1. isolated neutral Ir–Hg diatomic system, positive sign corresponds to δ+ on Hg, lowest electronic state obtained: scalar-relativistic r²SCAN dipole moment at R = 0.45 Å -0.11 D, dipole moment at R = 0.5 Å -0.04 D, dipole moment at R = 0.6 Å -1.97 D, dipole moment at R = 0.7 Å -2.20 D, dipole moment at R = 0.8 Å -1.58 D, dipole moment at R = 0.9 Å -1.61 D